Co2Si(001)/Te2SO7(110) interface; r²SCAN+rVV10 with HSE06 band edges (remark: this method failed a lab check: a barrier's change between two metals on one substrate); barrier height ΦBn 2.43 eV; barrier height ΦBp 2.40 eV
PdBi2–SiGe(001) interface; r²SCAN with HSE06 band edges (remark: this method failed its lab check); barrier height ΦBn 0.76 eV; barrier height ΦBp 0.27 eV
P4/nmm PrOI(001) on Fm-3m NiO(100); r²SCAN+rVV10 with HSE06 band edges (remark: 4f levels left out); valence band step from NiO to PrOI -1.27 eV; conduction band step from NiO to PrOI -1.57 eV
Pt(001)/BaF2(110); r²SCAN+rVV10 with HSE06 band edges; barrier height ΦBn 4.91 eV
Pt(111)/Ti2N(111); r²SCAN+rVV10; vertical distance across the interface 2.11 Å
Zn on CdS(000-1); r²SCAN with HSE06 band edges (remark: this method failed a lab check: a barrier's change between two contacts on one III–V crystal; this method failed a lab check: a barrier's change between two nitrides or other such compounds on Si or Ge); barrier height ΦBn -0.17 eV; barrier height ΦBp 2.33 eV
CuPd(110) on GeO2(100) (rutile structure); r²SCAN+rVV10; vertical distance across the interface 2.11 Å
NbBO4(110) with a monoclinic ZrO2(110) overlayer; r²SCAN+rVV10 with HSE06 band edges; valence band step from NbBO4 to ZrO2 1.79 eV; conduction band step from NbBO4 to ZrO2 2.69 eV
Zr2Si(001)/NdPO4(001) junction; r²SCAN+rVV10 (remark: this method failed a lab check: work of separation); work per unit area to separate the interface into two free surfaces 1.56 J/m^2
P213 RhSi(100) on P-6m2 MoP(10-10); r²SCAN+rVV10; work per unit area to separate the interface into two free surfaces 2.38 J/m^2; shortest interatomic distance across the interface 2.24 Å; contact potential difference -0.81 eV
Sr2Nb2O7(010) with an YScO3(001) overlayer; r²SCAN+rVV10 with HSE06 band edges; valence band step from Sr2Nb2O7 to YScO3 1.92 eV; conduction band step from Sr2Nb2O7 to YScO3 4.18 eV
boron replacing germanium or silicon at the interface of NiSi0.5Ge0.5(010) on Si0.5Ge0.5(001), 1.62 x 10^14 cm^-2; DFT-r2SCAN (remark: an idealized interface; this method failed its lab check); interface segregation energy with respect to a bulk-like site in Si0.5Ge0.5 -0.92 eV; interface segregation energy with respect to a bulk-like site in NiSi0.5Ge0.5 -0.90 eV; energy change on moving the impurity from the interior of Si0.5Ge0.5 to the interior of NiSi0.5Ge0.5 -0.01 eV
LiTaO3(11-20) with a CaO(100) overlayer; r²SCAN+rVV10 with HSE06 band edges; valence band step from LiTaO3 to CaO 1.69 eV; conduction band step from LiTaO3 to CaO 1.76 eV
Ti2GaN(0001)/hexagonal CdSe(0001)A interface; r²SCAN+rVV10 with HSE06 band edges (remark: this method failed a lab check: a barrier's change between two metals on one substrate); barrier height ΦBn 0.04 eV; barrier height ΦBp 1.42 eV
a-Ta0.8B0.2O2.3/Si3Ge gate stack; r²SCAN with hybrid band edges (remark: a learned potential made the glass; this method failed its lab check); conduction band offset (CBO, Ta0.8B0.2O2.3 relative to Si3Ge) 0.693 eV; valence band offset (VBO, barrier for holes) 4.24 eV
Pt6Si5(001)/CaMg2Sb2(0001) junction; r²SCAN+rVV10; shortest interatomic distance across the interface 2.58 Å; interface dipole 2.02 eV
a-Al2O3 covered by crystalline Cr, with 2 interfacial O atoms per nm²; DFT-r2SCAN (remark: a learned potential made the glass); separated-electrode WF 4.958 eV; unrelaxed W_sep 2.336 J/m^2
SiGe(110) with a LaScO3(100) overlayer; r²SCAN+rVV10 with HSE06 band edges; valence band step from SiGe to LaScO3 -3.87 eV; conduction band step from SiGe to LaScO3 0.96 eV
NbAu2(10-11)/SiO2(100) [P41212] junction; r²SCAN+rVV10; shortest interatomic distance across the interface 1.90 Å
YH2(110)/WO3(001) junction; r²SCAN+rVV10; shortest interatomic distance across the interface 2.19 Å; interface dipole -4.34 eV
I-42d CuGaTe2(110) on F-43m GaSb(110); DFT-HSE06; valence band step from GaSb to CuGaTe2 -0.31 eV
CdSnAs2(101) with a ZnSnSb2(101) overlayer, lattice match 2; r²SCAN+rVV10 with HSE06 band edges (remark: not checked against measurements); valence band step from CdSnAs2 to ZnSnSb2 0.52 eV; conduction band step from CdSnAs2 to ZnSnSb2 0.69 eV
W0.25Mo0.75Te2/HfSe2 bilayer; HSE06 with r²SCAN's spin-orbit shift; calculated band gap Eg of HfSe2 1.132 eV; calculated band gap Eg of W0.25Mo0.75Te2 1.328 eV
Zr2Ni(211)/tetragonal YSi2(001) junction; r²SCAN+rVV10; work per unit area to separate the interface into two free surfaces 3.83 J/m^2; shortest interatomic distance across the interface 2.19 Å; contact potential difference -0.44 eV
TiSi(210)/AlGaN2(010) [wurtzite (10-10)] junction; r²SCAN+rVV10; shortest interatomic distance across the interface 1.83 Å; interface dipole 0.10 eV
Mo2GaC(0001)/HfW2(111) junction; r²SCAN+rVV10; work per unit area to separate the interface into two free surfaces 6.34 J/m^2; shortest interatomic distance across the interface 2.77 Å; contact potential difference -0.39 eV
a-ZrO2 covered by crystalline NbRe, with 2 interfacial O atoms per nm²; DFT-r2SCAN (remark: a learned potential made the glass); separated-electrode WF 4.676 eV; unrelaxed W_sep 3.026 J/m^2
a-HfSiO4 covered by crystalline Hf3MoC4, with 2 interfacial O atoms per nm²; DFT-r2SCAN (remark: a learned potential made the glass); separated-electrode WF 5.206 eV; unrelaxed W_sep 2.326 J/m^2
AlInAs2(112) [zincblende (110)] with a ZnGa2O4(110) overlayer; r²SCAN+rVV10 with HSE06 band edges; valence band step from AlInAs2 to ZnGa2O4 -3.06 eV; conduction band step from AlInAs2 to ZnGa2O4 -0.04 eV
Cmce LaOS(201) on P3121 Te(10-10); r²SCAN+rVV10; work per unit area to separate the interface into two free surfaces 0.37 J/m^2; shortest interatomic distance across the interface 2.59 Å; interface dipole -0.38 eV
fcc Co(111)/Bi2Te2Se(0001) junction; r²SCAN+rVV10 (remark: this method failed a lab check: work of separation); work per unit area to separate the interface into two free surfaces 1.21 J/m^2
I-42d MgGeP2(110) on P63/mmc InGaO3(10-12); r²SCAN+rVV10; work per unit area to separate the interface into two free surfaces 1.55 J/m^2; shortest interatomic distance across the interface 1.58 Å; interface dipole -0.62 eV